formula, system, theory, shortest distance from Fe to a coordinated carboxyl O atom [Å], longest bonded Fe–O(carboxy) distance [Å], bond distance between iron and the hydroxyl oxygen [Å], distance from Fe to the nearest coordinated water oxygen [Å], longest Fe–water bond distance [Å]
aqueous [Fe(C2O4)(OH)(H2O)3], "octahedral, sextet, ligand bound by 2 carboxyl O; ligand, in any protonation state: oxalate", B3LYP-D4/C-PCM with no outer waters, 1.996, 2.060, 1.848, 2.140, 2.147